Ta$_2$CrMn$_8$Al in #156, Vac$_{Ta}$ (q = 0) (next to 3 Al, 12 Mn and 1 Ta), supercell of 36 atoms by PBEsol -> density of states within about 0.4 eV of the Fermi level 1.229 states/eV per atom, spin polarisation near the Fermi level -0.61 %, net spin moment of the cell 1.221 μB, largest spin moment on one atom 0.440 μB
BaRuIn$_3$ in #221, Vac$_{Ru}$ (q = 0), supercell of 40 atoms by HSE06 -> density of states within about 0.4 eV of the Fermi level 0.405 states/eV per atom
Fe$_2$NiB$_2$ in #127, Pt$_{Ni}$, substitution level 1/8 by PBEsol -> density of states within about 0.4 eV of the Fermi level 0.794 states/eV per atom, spin polarisation near the Fermi level -17.61 %, net spin moment of the cell 25.64 μB, largest spin moment on one atom 1.549 μB
pentatungsten trisilicide in #15, Cd$_{W}$ (6-fold site), substitution level 1/20 by PBEsol -> density of states within about 0.4 eV of the Fermi level 0.569 states/eV per atom
TiTaCo$_3$Cu in #160, W$_{Ti}$, substitution level 1/4 by HSE06 -> density of states within about 0.4 eV of the Fermi level 0.577 states/eV per atom
Y3Ni2Zn in P4/mmm, neutral H interstitial, 24-atom cell by PBEsol -> density of states within about 0.4 eV of the Fermi level 0.667 states/eV per atom
CaY2Au2CuIn3 in Cm, Li substituting for Au, 1 in 6 by r2SCAN -> density of states within about 0.4 eV of the Fermi level 0.467 states/eV per atom
FeCoNi$_4$S$_8$ in #119, Bi$_{S}$ (next to 1 Co and 3 Ni), substitution level 1/16 by r²SCAN+rVV10+SOC -> density of states within about 0.4 eV of the Fermi level 0.529 states/eV per atom
Sc$_4$Ir$_3$Ag in #123 by PBEsol (remark: doubtful) -> density of states within about 0.4 eV of the Fermi level 0.474 states/eV per atom
Ta$_2$MoO$_6$ in #12 by LDA -> density of states within about 0.4 eV of the Fermi level 0.465 states/eV per atom, spin polarisation near the Fermi level -22.58 %, largest spin moment on one atom 2.068 μB
L12 NbRh$_3$ by r2SCAN -> density of states within about 0.4 eV of the Fermi level 0.585 states/eV per atom
La$_4$Sn$_3$ in #220, Ca$_{La}$, with 6.25% calcium by optB88-vdW (remark: doubtful) -> density of states within about 0.4 eV of the Fermi level 0.717 states/eV per atom
Y$_2$FeCo$_3$Si$_4$ in #115 by r²SCAN+rVV10 -> density of states within about 0.4 eV of the Fermi level 0.510 states/eV per atom
Ca$_2$MgAg$_4$Al$_3$ in #115, Ti$_{Ca}$, with 25% titanium by r2SCAN -> density of states within about 0.4 eV of the Fermi level 0.447 states/eV per atom
NbW3S6Se2 in P3m1 by optB88-vdW -> density of states within about 0.4 eV of the Fermi level 0.206 states/eV per atom
Rh$_2$PtAl in #119, In$_{Al}$, substitution level 1/8 by HSE03 -> density of states within about 0.4 eV of the Fermi level 0.808 states/eV per atom
TaNb$_6$C$_3$N$_4$ in #8, Ta$_{Nb}$ (q = 0) (site 6 of 6), supercell of 42 atoms by PBEsol -> density of states within about 0.4 eV of the Fermi level 0.469 states/eV per atom
La2AuZn4Al3 in P-4m2 by PBEsol -> density of states within about 0.4 eV of the Fermi level 0.483 states/eV per atom
V10MnCuSi4 in I-42m by r2SCAN (remark: doubtful: the average over energy may be far from the value at the Fermi level itself, and can even change the other way) -> density of states within about 0.4 eV of the Fermi level 0.682 states/eV per atom
Ti$_5$WZn$_2$ in #139 by r2SCAN -> density of states within about 0.4 eV of the Fermi level 1.209 states/eV per atom
Ba$_2$Ag$_3$Sn$_5$ in #21 by WC -> density of states within about 0.4 eV of the Fermi level 0.375 states/eV per atom
B2 RuAl in Pm-3m, Bi substituting for Al, 1 in 16 by HSE06 -> density of states within about 0.4 eV of the Fermi level 0.550 states/eV per atom
Pd$_4$AuZn$_5$ in #123, Zn$_{Au}$ (q = 0), supercell of 40 atoms by PBEsol -> density of states within about 0.4 eV of the Fermi level 0.257 states/eV per atom
MgPd$_6$Zn$_5$ in #65, Mg$_{Zn}$ (q = 0) (site 3 of 3), supercell of 36 atoms by WC -> density of states within about 0.4 eV of the Fermi level 0.259 states/eV per atom
1T-platinum ditelluride, Pb$_{Pt}$, substitution level 1/9 by sX-LDA -> density of states within about 0.4 eV of the Fermi level 0.359 states/eV per atom
InBi$_4$Te$_7$ in #164, Vac$_{Bi}$ (q = 0) (site 1 of 2), supercell of 36 atoms by HSE06+D3(BJ) (remark: doubtful: the average over energy may be far from the value at the Fermi level itself, and can even change the other way) -> density of states within about 0.4 eV of the Fermi level 0.117 states/eV per atom
TaIr$_2$Ga in #123, Vac$_{Ta}$ (q = 0), supercell of 32 atoms by TM -> density of states within about 0.4 eV of the Fermi level 0.442 states/eV per atom
IrRh in #166, C$_{i}$ (q = 0), supercell of 32 atoms by HSE06 -> density of states within about 0.4 eV of the Fermi level 0.830 states/eV per atom
Sc$_9$Al$_3$O$_2$ in #164 by r2SCAN -> density of states within about 0.4 eV of the Fermi level 0.847 states/eV per atom
YZrGe in #139, Al$_{Ge}$, substitution level 1/10 by PBEsol -> density of states within about 0.4 eV of the Fermi level 1.002 states/eV per atom
Ti$_3$VMn$_4$ in #123 by PBEsol -> density of states within about 0.4 eV of the Fermi level 0.989 states/eV per atom
Ag$_4$Al$_3$ in #146 by LDA -> density of states within about 0.4 eV of the Fermi level 0.293 states/eV per atom